Relaxed structures from a DFT study of interstitial Ga near the interface of amorphous Al2O3 on amorphous InGa3Zn2O8

They can include metastable forms and reference structures, such as a clean host or a free molecule. Learned potentials proposed many of the starting structures, and made any amorphous part.

A periodic cell (Al52Ga31In10O158Zn20, charge +3), relaxed in r2SCAN:
271
Lattice="11 0 0 0 11 0 0 0 25.3497" pbc="T T T"
O 7.883 9.452 0.212
Ga 8.31 3.952 0.254
O 0.302 9.963 0.282
In 2.506 3.936 0.461
O 5.504 7.192 0.476
Zn 7.599 0.409 0.693
Zn 3.683 0.715 0.761
Ga 5.524 5.28 0.943
Ga 9.595 9.147 0.933
Ga 3.453 7.375 0.983
O 8.938 5.52 1.087
O 5.889 3.294 1.217
O 3.67 5.498 1.181
O 1.536 7.777 1.206
In 10.997 6.237 1.303
O 8.984 2.882 1.63
O 3.062 2.347 1.691
Zn 10.91 2.908 1.747
O 3.33 10.107 1.721
O 0.405 1.041 1.812
Zn 1.472 9.751 1.905
O 6.276 0.407 2.146
O 9.008 10.618 2.114
O 0.81 4.485 2.321
O 9.848 7.836 2.321
Ga 6.045 2.143 2.612
Zn 8.273 6.446 2.708
O 6.015 5.584 2.76
O 3.972 7.835 2.756
O 7.21 8.063 2.9
Ga 10.305 0.402 3.177
Zn 8.663 3.728 3.289
Ga 5.64 7.331 3.38
Ga 3.886 9.874 3.441
In 7.288 10.051 3.4
Ga 2.836 2.03 3.456
O 0.39 9.852 3.591
O 0.933 6.73 3.813
O 7.28 2.478 3.94
O 4.656 2.571 3.851
Zn 4.775 4.61 3.85
Ga 10.712 8.098 3.939
O 2.903 0.358 4.119
Ga 1.283 4.83 4.07
Zn 2.774 7.158 4.238
O 10.01 1.875 4.29
O 8.689 5.316 4.272
O 5.454 9.767 4.388
O 1.77 2.968 4.574
O 3.119 5.256 4.657
O 8.636 10.698 4.887
O 2.982 8.903 5.002
Zn 1.643 10.348 5.096
Ga 8.307 1.544 5.193
O 5.261 7.229 5.188
Ga 5.471 2.474 5.553
O 5.876 4.281 5.575
O 10.029 8 5.602
Zn 10.679 2.939 5.842
O 0.51 4.715 5.799
Ga 4.639 8.841 5.959
O 6.656 1.192 6.138
In 7.77 5.048 6.163
Zn 4.756 5.847 6.373
O 8.729 2.92 6.467
In 2.426 3.849 6.508
Zn 10.723 6.324 6.56
In 9.046 9.537 6.61
O 4.029 2.41 6.726
O 0.611 10.3 6.663
O 4.507 10.436 6.983
O 7.026 9.134 7.181
Ga 6.292 10.805 7.338
O 0.93 2.461 7.399
O 9.136 5.817 7.466
O 1.306 7.029 7.462
O 6.279 5.947 7.631
Zn 1.544 0.624 7.652
O 3.619 5.056 7.724
O 4.193 8.011 7.73
Ga 0.858 8.743 7.705
O 8.776 0.233 7.975
Ga 4.394 1.862 8.436
In 7.954 2.191 8.373
O 10.083 8.843 8.351
Ga 3.827 9.734 8.642
O 6.071 1.107 8.698
Zn 2.861 6.683 8.651
In 6.128 7.771 8.739
O 3.076 0.692 8.882
Ga 5.387 4.773 8.899
O 2.022 9.398 8.934
O 7.068 3.935 9.131
Ga 0.322 2.684 9.159
Zn 8.715 5.073 9.172
O 9.591 3.177 9.44
O 0.168 0.828 9.644
O 4.443 3.24 9.652
Ga 9.473 7.768 9.692
O 5.402 9.611 9.668
Ga 9.533 10.85 9.654
O 1.565 3.889 9.802
O 4.798 6.258 9.893
O 7.751 7.202 9.9
O 10.082 6.158 10.287
Zn 1.777 10.956 10.284
Zn 6.247 0.164 10.528
O 8.167 0.881 10.508
O 2.176 6.817 10.677
Ga 3.024 3.27 10.802
O 9.774 9.335 10.801
In 0.726 5.326 11.157
O 2.811 9.808 11.371
In 9.053 2.562 11.48
O 2.354 1.713 11.55
Zn 7.708 6.184 11.625
Ga 4.28 6.336 11.656
Ga 2.118 8.246 11.875
O 5.182 1.017 11.958
O 10.935 3.412 11.961
O 3.446 4.618 12.03
O 8.238 4.405 12.166
O 5.955 6.763 12.364
Zn 3.543 0.19 12.46
Ga 9.785 8.789 12.541
O 10.207 1.045 12.718
Ga 0.988 1.532 12.825
O 8.392 7.649 12.845
O 3.459 7.492 12.946
O 0.552 8.176 12.972
Ga 5.983 1.899 13.288
O 7.834 1.974 13.35
O 0.51 5.505 13.307
Ga 6.658 8.129 13.427
O 1.915 0.09 13.599
O 6.508 9.954 13.632
O 5.957 3.683 13.715
Al 10.911 3.918 13.668
Zn 4.074 4.171 13.742
Al 7.796 4.047 13.828
Ga 8.936 0.607 13.982
O 9.468 9.837 14.016
O 1.156 2.784 14.162
Al 0.651 6.911 14.279
O 9.466 3.701 14.668
Al 3.734 7.499 14.713
O 7.527 5.569 14.771
O 5.443 1.331 15.033
O 4.217 5.707 15.03
O 5.726 7.599 15.041
Al 6.346 10.774 15.148
O 2.095 6.79 15.242
Al 1.951 10.472 15.201
O 10.235 7.196 15.281
O 3.24 9.235 15.25
O 3.344 3.387 15.495
Al 9.742 8.902 15.476
Al 5.918 5.762 15.592
O 8.006 0.309 15.671
Al 1.59 2.618 15.891
Al 2.655 5.182 15.917
Al 8.642 6.464 15.901
O 0.284 9.872 15.909
O 8.203 8.265 16.064
O 2.206 0.937 16.198
Al 4.86 2.677 16.155
O 10.803 1.923 16.311
O 1.073 4.338 16.277
Al 9.751 3.407 16.519
O 5.871 4.119 16.497
O 5.704 9.846 16.451
Al 6.468 8.217 16.781
Al 4.069 9.381 16.829
O 9.031 5.043 16.933
Ga 10.835 0.243 17.016
O 8.074 2.698 16.995
O 6.88 6.379 17.104
O 4.45 7.732 17.229
Al 7.896 0.997 17.352
Al 7.375 4.301 17.431
O 4.463 1.912 17.669
O 3.023 5.381 17.651
O 2.929 10.225 17.783
Al 2.862 1.082 18.01
O 1.849 2.715 18.019
O 9.343 0.293 18.12
Al 1.595 4.531 18.289
Al 3.309 6.981 18.321
O 1.769 7.81 18.33
O 6.581 0.503 18.365
O 10.184 3.364 18.363
O 6.984 8.549 18.471
O 0.924 0.428 18.602
O 0.283 5.655 18.566
O 10.743 9.121 18.633
Al 1.577 9.499 18.693
Al 0.333 2.181 18.79
Al 7.418 6.853 18.93
Al 9.61 5.023 19.003
O 9.185 6.86 18.986
Al 10.992 7.343 19.01
O 7.638 4.779 19.109
Al 5.283 1.516 19.27
Al 6.472 9.976 19.515
Al 9.591 10.137 19.51
O 3.519 0.916 19.742
O 4.792 9.303 19.692
O 3.695 6.829 20.004
O 6.156 6.466 20.108
O 6.119 2.877 20.156
O 2.066 4.403 20.154
O 8.083 10.102 20.297
O 2.029 9.796 20.419
O 0.659 2.03 20.477
Al 6.287 4.691 20.538
Al 1.037 0.305 20.704
O 5.821 0.43 20.674
O 9.944 4.774 20.742
O 0.353 7.429 20.749
Al 5.089 7.799 20.832
Al 3.954 10.428 20.808
Al 3.137 5.56 21.027
O 10.46 10.59 20.95
Al 1.539 3.211 21.364
O 4.538 4.564 21.431
Al 6.74 1.769 21.55
O 6.389 8.753 21.583
Al 0.203 5.835 21.685
Al 1.8 8.158 21.668
O 8.398 2.441 21.938
O 3.612 8.584 21.898
O 7.291 4.944 22.044
Al 7.74 9.703 21.996
O 1.995 6.343 22.112
Al 8.952 4.291 22.152
O 2.821 2.498 22.339
O 1.213 0.357 22.427
O 0.615 4.123 22.491
O 4.054 0.057 22.552
Al 4.297 3.386 22.708
O 9.21 9.12 22.804
Al 10.698 10.264 22.754
O 7.232 0.244 22.856
O 5.765 2.457 22.883
O 9.87 6.032 22.875
O 5.112 6.699 22.898
O 0.874 8.863 23.077
Al 2.647 0.903 23.179
Al 6.588 5.905 23.371
Al 8.726 1.722 23.548
Al 4.281 8.127 23.48
Al 9.318 7.51 23.611
Al 5.534 10.968 23.569
O 10.088 0.622 23.949
O 9.351 3.653 23.925
O 7.616 7.205 24.017
Al 0.099 4.053 24.143
O 5.491 9.287 24.149
O 4.15 3.588 24.449
O 2.96 8.068 24.624
O 2.216 0.642 24.814
Al 5.797 2.696 24.798
O 6.643 4.693 24.751
Al 1.132 8.426 24.825
O 7.609 2.05 24.901
O 5.218 0.976 24.966
O 0.97 5.263 25.042
O 10.344 7.759 25.03
O 0.612 2.682 25.134
Al 6.657 8.301 25.071
Al 0.505 0.83 25.312

A periodic cell (Al52Ga31In10O158Zn20, charge +3), relaxed in r2SCAN:
271
Lattice="11 0 0 0 11 0 0 0 25.3497" pbc="T T T"
Ga 8.408 3.806 0.172
O 7.857 9.358 0.278
O 0.345 9.887 0.294
In 2.576 3.878 0.423
Zn 7.322 0.271 0.56
Zn 3.678 0.655 0.701
O 5.674 7.148 0.781
Ga 9.623 9.101 0.92
Ga 5.598 5.196 0.995
Ga 3.48 7.295 1.05
O 8.988 5.384 1.083
O 5.836 3.179 1.22
O 3.737 5.426 1.207
In 0.01 6.159 1.218
O 1.557 7.686 1.236
O 9.109 2.724 1.524
Zn 0.043 2.864 1.646
O 0.489 0.983 1.746
O 3.073 2.284 1.704
O 3.373 10.082 1.764
Zn 1.528 9.652 1.891
O 6.29 0.368 2.209
O 9.061 10.493 2.174
O 0.817 4.473 2.349
O 9.904 7.764 2.312
Zn 8.327 6.413 2.597
Ga 6.06 2.111 2.653
O 3.979 7.774 2.84
O 6.045 5.455 2.861
Ga 10.397 0.35 3.076
Zn 8.792 3.635 3.105
O 7.312 7.935 3.173
Ga 5.669 7.236 3.386
In 7.339 9.97 3.376
Ga 2.838 1.995 3.472
Ga 3.921 9.858 3.485
O 0.45 9.799 3.59
O 7.34 2.511 3.934
O 4.674 2.55 3.925
Zn 4.734 4.59 3.921
Ga 10.729 8.067 3.942
O 0.982 6.732 3.984
Ga 1.271 4.832 4.095
O 8.927 5.221 4.077
O 2.938 0.344 4.178
O 10.065 1.727 4.275
Zn 2.832 7.146 4.388
O 5.502 9.761 4.41
O 1.761 2.933 4.608
O 3.111 5.207 4.759
O 8.484 10.654 5.009
Ga 8.341 1.503 5.135
O 3.052 8.912 5.098
Zn 1.653 10.295 5.1
O 5.278 7.181 5.247
Ga 5.441 2.482 5.632
Zn 10.86 2.802 5.744
O 5.928 4.285 5.696
O 10.106 8.068 5.665
O 0.519 4.678 5.845
In 7.93 4.873 5.819
Ga 4.769 8.862 5.985
O 6.714 1.338 6.315
O 8.85 2.907 6.353
Zn 10.71 6.3 6.54
In 2.442 3.94 6.573
Zn 4.92 5.868 6.555
In 8.94 9.461 6.656
O 0.604 10.369 6.675
O 4.019 2.474 6.821
O 4.604 10.476 7.024
O 8.998 5.842 7.231
O 6.944 9.091 7.239
O 0.985 2.472 7.477
O 1.174 7.066 7.547
Ga 6.387 10.848 7.485
Zn 1.64 0.659 7.592
Ga 0.776 8.804 7.687
O 3.626 5.137 7.85
O 4.202 8.002 7.763
O 6.321 5.867 7.978
O 8.557 0.23 8.071
In 7.905 2.304 8.159
Ga 4.371 1.879 8.519
O 10.029 9.026 8.533
Ga 3.799 9.752 8.596
Zn 2.77 6.785 8.686
O 6.072 1.19 8.835
O 3.072 0.677 8.916
Zn 8.239 5.547 8.924
In 6.06 7.818 8.879
O 2.013 9.382 8.891
Ga 5.281 4.788 9.139
Ga 0.288 2.594 9.226
O 9.535 3.019 9.289
O 7.12 3.904 9.506
Ga 9.52 10.723 9.647
O 0.1 0.764 9.735
O 5.296 9.62 9.707
O 4.368 3.245 9.764
O 7.838 7.412 9.913
O 1.441 3.87 9.953
Ga 9.639 7.896 9.98
O 4.833 6.317 10.104
O 9.998 6.128 10.171
Zn 1.713 10.844 10.268
Zn 6.007 0.147 10.594
O 2.021 6.919 10.625
O 8.034 0.206 10.783
Ga 2.94 3.297 10.931
In 8.59 3.247 11.111
In 0.656 5.432 11.113
O 10.089 9.37 11.077
O 2.812 9.795 11.39
O 2.214 1.716 11.554
Zn 7.806 6.593 11.711
Ga 4.445 6.419 11.866
Ga 2.147 8.232 11.935
O 10.566 3.083 11.986
O 5.021 0.999 12.084
O 3.481 4.678 12.071
O 8.281 4.864 12.299
O 6.071 7.149 12.411
Zn 3.313 0.242 12.536
Ga 8.203 0.365 12.585
Ga 0.7 1.512 12.698
O 7.647 2.129 12.733
O 3.453 7.454 13.022
O 8.542 7.997 12.97
Ga 10.053 9.07 12.969
O 0.645 8.109 13.081
O 9.937 0.69 13.159
Ga 5.863 2.095 13.239
O 0.325 5.426 13.207
O 1.586 0.02 13.517
Al 10.738 3.828 13.617
Ga 6.846 8.32 13.63
O 5.969 3.87 13.655
O 7 10.321 13.682
Zn 4.05 4.312 13.818
Al 7.743 4.31 13.866
O 1.022 2.707 14.061
Al 0.577 6.792 14.285
O 9.3 3.716 14.644
O 9.867 9.77 14.696
O 7.522 5.755 14.844
Al 3.643 7.514 14.866
O 5.582 1.524 15.035
O 3.386 9.354 15.012
Ga 9.819 0.583 15.074
O 4.273 5.8 15.063
O 5.894 7.764 15.125
Al 1.989 10.483 15.139
O 2.04 6.668 15.18
Al 6.571 0.056 15.299
O 3.28 3.466 15.452
O 10.357 7.112 15.48
Al 5.914 5.911 15.708
Al 1.481 2.503 15.831
Al 2.471 5.096 15.917
Al 8.727 6.52 15.947
O 8.152 0.463 15.952
O 2.384 0.974 15.985
O 0.807 4.242 16.063
O 10.665 1.813 16.151
Al 4.817 2.786 16.177
O 8.387 8.264 16.223
Al 10.152 8.809 16.204
O 0.823 9.616 16.167
O 5.828 9.917 16.381
Al 9.854 3.525 16.482
O 5.881 4.195 16.486
Al 4.161 9.437 16.637
Al 6.716 8.352 16.776
O 4.049 7.705 16.897
O 9.017 5.11 16.974
O 8.149 2.828 17.088
O 6.798 6.47 17.203
Al 7.37 4.363 17.453
Al 8.065 1.188 17.614
O 4.448 1.98 17.649
O 2.705 5.315 17.623
O 3.075 10.246 17.648
O 1.695 2.556 17.794
Al 2.825 1.06 17.931
Al 1.371 9.625 17.878
O 10.331 9.07 18.148
Al 3.014 6.983 18.161
O 10.422 3.447 18.269
Al 1.29 4.33 18.33
O 1.553 7.943 18.291
O 6.618 0.575 18.362
O 9.502 0.76 18.52
Al 0.062 1.782 18.546
O 6.937 8.607 18.501
O 1.056 0.211 18.607
O 0.221 5.729 18.576
Al 9.575 5.059 18.999
Al 7.361 6.889 18.978
Al 10.895 7.414 19.012
O 7.604 4.812 19.132
O 9.11 6.878 19.075
Al 5.257 1.567 19.235
Al 9.594 10.205 19.396
Al 6.484 10.069 19.515
O 3.543 0.957 19.673
O 4.821 9.361 19.68
O 3.629 6.795 19.774
O 6.093 2.922 20.128
O 2.014 4.254 20.052
O 6.102 6.482 20.149
O 0.602 1.891 20.268
O 8.106 10.085 20.277
Al 1.108 0.155 20.516
Al 6.26 4.72 20.559
O 2.222 9.738 20.583
O 5.848 0.478 20.662
O 9.908 4.717 20.708
O 0.3 7.479 20.724
Al 5.021 7.853 20.68
Al 3.89 10.483 20.693
Al 3.074 5.495 20.815
O 10.586 10.297 20.808
Al 1.457 3.035 21.233
O 4.5 4.606 21.396
Al 6.703 1.835 21.493
Al 0.19 5.802 21.592
Al 1.853 8.144 21.565
O 6.365 8.668 21.611
O 8.383 2.336 21.949
O 1.951 6.252 21.935
O 3.708 8.201 21.917
Al 7.766 9.582 21.948
Al 8.985 4.186 22.146
O 7.31 4.871 22.054
O 2.823 2.438 22.245
O 1.149 0.39 22.307
O 0.592 4.002 22.389
O 4.046 10.928 22.495
Al 10.767 10.162 22.632
Al 4.253 3.391 22.665
O 5.744 2.457 22.849
O 9.928 5.989 22.84
O 9.244 9.036 22.761
O 7.262 0.097 22.901
Al 2.623 0.827 23.062
O 0.961 8.815 23.067
Al 8.616 1.401 23.473
Al 6.692 5.753 23.469
O 5.124 6.389 23.459
Al 4.31 7.895 23.518
Al 5.516 10.775 23.508
Al 9.37 7.445 23.578
O 10.092 0.474 23.899
O 9.398 3.658 23.903
Al 0.155 3.96 24.057
O 7.694 7.101 24.06
O 5.487 9.126 24.172
O 4.146 3.458 24.431
O 2.248 0.537 24.723
O 3.003 7.988 24.691
Al 5.809 2.613 24.759
O 6.729 4.547 24.827
Al 1.182 8.371 24.808
O 5.297 0.825 24.933
O 7.619 1.952 24.853
O 1.026 5.155 25.005
O 10.38 7.702 25.018
O 0.67 2.59 25.062
Al 6.674 8.162 25.084
Al 0.528 0.739 25.224

A periodic cell (Al52Ga31In10O158Zn20, charge +1), relaxed in r2SCAN:
271
Lattice="11 0 0 0 11 0 0 0 25.3497" pbc="T T T"
Ga 8.417 3.785 0.182
O 7.902 9.334 0.283
O 0.352 9.874 0.299
In 2.591 3.893 0.438
Zn 7.61 0.31 0.688
Zn 3.672 0.644 0.742
O 5.719 7.143 0.827
Ga 9.657 9.059 0.899
Ga 5.615 5.198 1.019
O 9.01 5.359 1.059
Ga 3.483 7.308 1.091
O 3.755 5.437 1.221
In 0.023 6.141 1.212
O 1.562 7.683 1.238
O 5.858 3.177 1.257
O 9.152 2.661 1.48
O 3.09 2.297 1.714
Zn 0.091 2.847 1.656
O 0.513 0.962 1.759
O 3.409 10.039 1.761
Zn 1.554 9.667 1.891
O 9.075 10.507 2.131
O 6.359 0.359 2.185
O 0.854 4.465 2.339
O 9.903 7.734 2.272
Zn 8.334 6.357 2.601
Ga 6.074 2.08 2.673
O 6.051 5.448 2.896
O 3.98 7.767 2.879
Ga 10.413 0.325 3.09
Zn 8.898 3.462 3.135
O 7.331 7.891 3.212
Ga 5.667 7.228 3.426
In 7.353 9.932 3.366
Ga 2.863 1.997 3.48
Ga 3.927 9.81 3.504
O 0.469 9.785 3.564
Zn 4.757 4.54 3.939
O 1.063 6.749 3.934
Ga 10.768 8.045 3.878
O 4.703 2.507 3.959
O 7.361 2.464 3.952
O 8.995 5.118 3.994
O 2.939 0.329 4.121
Ga 1.301 4.855 4.086
O 10.047 1.749 4.224
O 5.529 9.787 4.4
O 1.772 2.931 4.592
Zn 2.871 7.167 4.556
O 3.141 5.189 4.768
O 8.551 10.619 4.958
Zn 1.686 10.336 5.115
Ga 8.334 1.442 5.173
O 3.109 8.968 5.151
O 5.213 7.224 5.273
O 9.932 7.945 5.464
Ga 5.48 2.421 5.682
Zn 10.893 2.784 5.722
O 5.976 4.245 5.687
In 7.99 4.779 5.724
O 0.513 4.684 5.806
Ga 4.881 8.968 6.057
O 8.901 2.841 6.35
O 6.758 1.287 6.374
Zn 4.96 5.821 6.498
Zn 10.683 6.335 6.463
O 0.474 10.384 6.535
In 2.446 3.92 6.562
In 8.833 9.325 6.567
O 4.067 2.531 6.853
O 8.966 5.821 7.133
O 6.805 9.043 7.114
O 4.619 10.58 7.079
O 1.312 7.136 7.184
O 1.006 2.498 7.441
Ga 0.769 8.814 7.539
Zn 1.435 0.567 7.737
O 3.608 5.181 7.805
Ga 6.381 10.783 7.778
O 4.144 8.156 7.901
O 6.225 5.959 7.965
O 8.43 0.087 8.201
In 7.904 2.28 8.154
O 10.01 8.667 8.155
Zn 2.746 6.851 8.506
Ga 4.379 1.938 8.566
O 1.887 9.621 8.731
Ga 3.752 9.915 8.668
Zn 8.107 5.589 8.785
O 6.107 1.347 8.904
In 5.975 7.862 8.941
O 3.071 0.768 8.972
Ga 0.218 2.674 9.149
Ga 5.197 4.854 9.125
O 9.484 3.146 9.22
O 0.107 0.809 9.422
O 7.021 3.975 9.39
O 5.556 9.89 9.561
Ga 9.557 7.803 9.698
O 4.287 3.334 9.768
Ga 9.49 10.887 9.784
O 7.761 7.363 9.857
O 9.942 6.042 9.98
O 1.379 3.786 10.073
O 4.822 6.356 10.152
O 1.865 7.041 10.31
Zn 1.674 0.085 10.374
Zn 6.352 0.349 10.718
O 9.9 9.297 10.695
In 0.64 5.519 10.935
O 8.304 0.743 10.953
Ga 2.942 3.278 11.027
In 8.408 3.579 10.984
O 2.896 9.811 11.157
O 2.359 1.646 11.646
Ga 2.031 8.307 11.646
Zn 7.742 6.878 11.791
Ga 4.471 6.431 11.923
O 5.147 1.122 12.022
O 10.159 2.869 12.03
O 3.428 4.737 12.086
O 10.817 0.106 12.162
O 8.149 5.115 12.291
O 5.954 7.399 12.437
Zn 3.737 10.962 12.497
Ga 9.166 1.3 12.613
Ga 10.033 9.361 12.658
O 7.65 2.544 12.765
O 3.225 7.485 12.796
O 0.497 8.055 12.753
O 8.429 8.378 12.859
Ga 1.174 1.056 12.971
O 0.319 5.229 12.989
Ga 5.964 2.037 13.358
Al 10.672 3.661 13.542
Ga 6.737 8.605 13.652
O 2.225 10.757 13.715
O 5.865 3.843 13.754
Al 7.67 4.29 13.799
Zn 4.036 4.373 13.855
Al 0.474 6.697 13.944
O 6.363 10.378 13.86
O 0.919 2.488 14.052
O 9.955 9.955 14.474
O 9.279 3.768 14.623
Al 3.388 7.406 14.56
O 4.465 6.06 14.74
Ga 9.423 0.739 14.931
O 7.488 5.671 14.92
O 1.912 6.47 14.962
O 10.265 7.068 15.12
O 5.498 1.614 15.17
O 3.453 9.024 15.201
O 6.259 7.875 15.282
Al 2.219 10.332 15.447
Al 6.324 0.053 15.466
O 3.214 3.604 15.457
Al 10.214 8.794 15.746
Al 5.899 6.12 15.768
Al 1.241 2.385 15.882
O 0.6 4.134 15.944
Al 2.146 4.993 15.936
Al 8.717 6.511 15.927
O 7.979 0.339 16.081
O 2.293 0.989 16.055
O 10.494 1.769 16.22
Al 4.743 2.94 16.231
O 0.799 9.47 16.174
O 8.65 8.294 16.377
Al 9.786 3.535 16.462
O 5.746 4.38 16.606
O 5.76 9.895 16.659
Al 6.95 8.48 16.846
Al 4.216 9.1 16.838
O 9.072 5.142 17.008
O 8.059 2.872 17.058
O 4.273 7.412 17.184
O 6.985 6.517 17.254
Al 7.344 4.474 17.419
O 2.969 10.141 17.454
Al 8.03 1.225 17.64
O 2.538 5.238 17.606
O 4.367 2.044 17.677
O 1.607 2.559 17.81
Al 2.765 1.026 17.914
Al 1.223 9.524 17.942
Al 3.013 6.83 18.241
O 10.369 3.434 18.314
O 1.595 7.852 18.316
O 6.594 0.643 18.45
Al -0.001 1.753 18.549
Al 1.234 4.264 18.492
O 10.468 9.082 18.487
O 1.073 0.199 18.605
O 9.445 0.763 18.595
O 7.073 8.658 18.592
O 0.214 5.693 18.696
Al 9.549 5.027 19.047
Al 7.405 6.916 19.024
Al 10.895 7.402 19.11
Al 5.201 1.583 19.234
O 7.607 4.765 19.152
O 9.128 6.843 19.225
Al 6.481 10.104 19.541
Al 9.566 10.221 19.502
O 3.513 0.882 19.639
O 4.826 9.325 19.677
O 3.599 6.714 19.87
O 2.041 4.205 20.142
O 6.103 6.467 20.139
O 6.043 2.907 20.174
O 0.608 1.877 20.272
O 8.069 10.165 20.384
Al 1.113 0.141 20.531
Al 6.274 4.705 20.552
O 2.221 9.717 20.62
O 5.761 0.457 20.707
Al 5.02 7.817 20.69
Al 3.908 10.459 20.72
O 9.915 4.658 20.762
O 0.331 7.431 20.819
Al 3.073 5.452 20.939
O 10.562 10.365 20.905
Al 1.47 2.961 21.294
Al 6.666 1.803 21.505
O 4.526 4.597 21.469
Al 0.202 5.75 21.647
Al 1.865 8.118 21.612
O 6.361 8.614 21.653
O 3.718 8.18 21.942
O 8.352 2.301 21.956
Al 7.742 9.556 22.008
O 7.308 4.857 22.07
O 1.957 6.213 22.051
Al 8.96 4.133 22.16
O 1.169 0.416 22.336
O 2.869 2.399 22.279
O 0.623 3.954 22.43
O 4.05 10.873 22.542
Al 4.281 3.368 22.707
Al 10.775 10.172 22.675
O 9.246 9.015 22.793
O 5.76 2.431 22.894
O 9.94 5.935 22.896
O 7.245 0.072 22.953
Al 2.65 0.793 23.105
O 0.988 8.837 23.098
Al 8.597 1.383 23.483
Al 6.697 5.738 23.488
O 5.136 6.387 23.517
Al 4.336 7.899 23.542
Al 9.384 7.416 23.585
Al 5.515 10.778 23.582
O 10.082 0.468 23.934
O 9.394 3.593 23.905
Al 0.147 3.938 24.078
O 7.708 7.082 24.077
O 5.508 9.118 24.216
O 4.164 3.474 24.465
O 3.029 7.989 24.716
O 2.246 0.51 24.758
Al 5.805 2.585 24.805
O 6.742 4.532 24.848
Al 1.208 8.362 24.821
O 7.616 1.921 24.882
O 5.228 0.852 24.952
O 1.032 5.135 25.009
O 10.416 7.677 25.004
O 0.682 2.574 25.076
Al 6.7 8.152 25.11
Al 0.531 0.729 25.242
